Task: estimate the r²SCAN result for monoclinic BaBeSi2O6 (P2_1/c).
Answer: mass per unit volume 3.83 g/cc, ΔE vs. competing phases 55 meV atom⁻¹ and crystal binding energy relative to isolated atoms 6.33 eV atom⁻¹

Task: estimate the r2SCAN+U result for cubic PbMnO3 (lead manganite) (Fd-3m).
Answer: mass per unit volume 8.31 g/cc, ΔE vs. competing phases 184 meV atom⁻¹ and DOS at the Fermi level 0.49 per eV per atom

Task: estimate the r²SCAN result for monoclinic sodium iron osmium oxide (Na2FeOsO6) (P2_1/c).
Answer: mass per unit volume 5.97 g/cc, ΔE vs. competing phases 5 meV atom⁻¹, crystal binding energy relative to isolated atoms 4.72 eV atom⁻¹ and DOS at the Fermi level 0.21 per eV per atom

Task: estimate the r²SCAN result for orthorhombic AlSI (Pca2_1).
Answer: mass per unit volume 3.16 g/cc, ΔE vs. competing phases -27 meV atom⁻¹ and crystal binding energy relative to isolated atoms 3.66 eV atom⁻¹

Q: What does r²SCAN give for MgRhF6 (R-3)?
A: The formation energy from the elements is -2.5 eV atom⁻¹.

Task: estimate the r2SCAN+rVV10 result for monoclinic ScVCO2 (P2_1/m).
Answer: formation energy from the elements -2.0 eV atom⁻¹

Q: What does r²SCAN give for LiMgB (P63/mmc)?
A: The bulk modulus B is 46 GPa.

Q: What does HSE give for YCuZnP2 (P3m1)?
A: The computed min. direct gap is 1.40 eV.

Task: estimate the GGA-PBE result for rhombohedral intermetallic La2Pd9Zn2Al6 (R-3m).
Answer: mass per unit volume 7.75 g/cc, ΔE vs. competing phases 62 meV atom⁻¹, crystal binding energy relative to isolated atoms 4.18 eV atom⁻¹ and DOS at the Fermi level 0.44 per eV per atom

Task: estimate the r2SCAN+rVV10 result for hexagonal intermetallic LiRaBi (P6_3/mmc).
Answer: total magnetic moment per atom 0.0 μB/atom

Task: estimate the r²SCAN result for triclinic Cr2H(NH2)5 (P1).
Answer: total magnetic moment per atom 0.0 μB/atom

Task: estimate the DD-r2SCANH result for monoclinic Be(BF4)2 (beryllium tetrafluoroborate) (Cc).
Answer: bandgap difference (lowest direct − fundamental, DD-r2SCANH) 0.03 eV